Computed values

HSE06 gives CsKSb2SSe3 [No. 1] a computed smallest direct gap of 2.361 eV.
LDA predicts that SrAuBi [No. 109] has a N(E) within ~0.2 eV of EF of 0.427 states/eV per atom.
optB88-vdW gives Ta5Pt [C2/m] (+1.5% biaxial strain in the (100) plane) a N(E) within ~0.2 eV of EF of 0.708 states/eV per atom, an E_strain of 6.991 meV/atom and a mean biaxial stress (tension positive) of 3.942 GPa.
HSE06 gives AuAg2Zn [No. 119] (keeping the AuCu2Zn lattice) a N(E) within ~0.2 eV of EF of 0.214 states/eV per atom and a Fermi velocity averaged over the Fermi surface of 15.28 10⁵ m/s.
PBEsol gives MgZnPbSnS4 [No. 10] (remark: doubtful: the cell and its end members may not have kept one structure) an enthalpy of mixing ΔH_mix from the P2/m end members Mg2PbSnS4 and Zn2PbSnS4 of 6.409 meV/atom.
HSE06 predicts that Ti3MoIr2 [No. 65] (remark: without LO-TO splitting) has a maximum zone-center phonon frequency (no LO-TO splitting) of 310 cm^-1.
HSEsol predicts that WGe5C6 [No. 21] (at p = 3 GPa) has a computed bandgap of 0.0 eV.
r2SCAN gives Ru2Ge3 [P-4c2] (-1.5% biaxial strain in the (001) plane) an E_strain of 7.546 meV/atom and a mean biaxial stress (tension positive) of -5.373 GPa.